HISS gives the (110) surface of Ti3Mo2Pt (P4/mmm) (6.7 Å film) a calculated electronic band gap of 0.00 eV.

PBEsol predicts that LiFeCl₄ (I4̄, no. 82) has a mean atomic volume of 26.3 Å³ per atom.

r²SCAN+D3(BJ) predicts that Zr2TaSe2S3Te (Cm) has a mean atomic volume of 24.0 Å³ per atom.

HSE06 gives CrAl₈ (I4/mmm, no. 139) a calculated electronic band gap of 0.00 eV.